Calculated properties

compound; symmetry; functional; remark; enthalpy of formation [eV atom⁻¹]
orthorhombic CaLaCoCu; No. 38; GGA-PBEsol; -; 0.0
PbFCl-type LaSF; -; PBEsol+D3(BJ); -; -3.3
monoclinic Li2ThGeSe4; No. 10; GGA-PBEsol; -; -1.2
monoclinic WIrCuAl3; No. 10; SevenNet-0 (machine-learned potential); doubtful: it relaxed to a cell whose proportions differ from the given one's by over 8%; -0.3